DFT results

PET-OMat-S (machine-learned potential) gives orthorhombic Ag4In3Sb in #65 a minimum optical phonon frequency ω_min at the Γ point (imaginary modes negative) of -28.26 cm-1.